Calculated properties

PBEsol predicts that the band of the O-H stretch of hydrogen-bonded OH bonded to Si (2 modes per cell) at the reacting site before the step Hf-O-H* + InMe3 → Hf-O-InMe2* + CH4 (earlier: HfCl4 binds at O-H and loses Cl as HCl, then H2O replaces the grafted group's Cl with OH, releasing HCl (three times)) on hydroxylated (101) face of α-cristobalite SiO₂ with 4.9 OH nm⁻² present as single silanols (computational cell 1.6 nm² in area) (remark: such values missed their lab check in r2SCAN+rVV10) has an intensity-weighted band centre (harmonic) of 3069 cm⁻¹.